[vdW-DF-C09] CsKPdC2 (P3m1): electron effective mass = 0.49 m0
[AK13] In2Al3As2Sb3 (Imm2): electron effective mass = 0.12 m0
[r2SCAN meta-GGA] CsLuGaF7 (Amm2): electron effective mass = 0.62 m0
[DFT (PBEsol)] CdHgZn2S4 (I-42m): electron effective mass = 0.11 m0
[SCAN] K2PtP2 (Cmcm) (remark: doubtful): electron effective mass = 0.82 m0
[TM] LaYV2O8 (I-4m2): electron effective mass = 1.19 m0
[TM] MgHfIrTl (F-43m): electron effective mass = 1.04 m0
[DFT (PBEsol)] KBaSF (P4/nmm): electron effective mass = 0.88 m0
[AK13] Ga3AlP3Sb (Amm2): electron effective mass = 0.27 m0
[r2SCAN meta-GGA] LiHfRhPb (F-43m) (remark: doubtful): electron effective mass = 2.20 m0
[DFT (PBEsol)] Ba4PBiO (I4mm): electron effective mass = 0.18 m0
[optB88-vdW] barium digermanate (C2/c): electron effective mass = 0.33 m0
[vdW-DF2] KBeAs (P-6m2): electron effective mass = 0.24 m0
[HISS] AgCuZnSiTe4 (I-4): electron effective mass = 0.30 m0
[MS-PBEl] Ga5AlP4As2 (P3m1): electron effective mass = 0.25 m0
[rVV10] W2STeSe2 (Cm) (remark: doubtful: it relaxed to a cell whose proportions differ from the given one's by over 8%): electron effective mass = 0.60 m0
[DFT (PBEsol)] YScCu2O2Te2 (P4mm): electron effective mass = 1.16 m0
[rMS-RPBEl] AgCuAl2O4 (P-6m2): electron effective mass = 0.68 m0
[N12] ZnTa2O6 (Imm2): electron effective mass = 0.80 m0
[r2SCAN+D3(BJ)] BiAlO2S (P4mm): electron effective mass = 0.40 m0
[DFT (PBEsol)] ZnIr2S4 (Fd-3m): electron effective mass = 0.30 m0
[r2SCAN meta-GGA] BaAu2SiSe2Te2 (C2): electron effective mass = 0.48 m0
[PBEsol+D3] Ca4As2HI (R-3m): electron effective mass = 0.60 m0
[r2SCAN meta-GGA] MgCd2HgSe4 (Pmm2): electron effective mass = 0.11 m0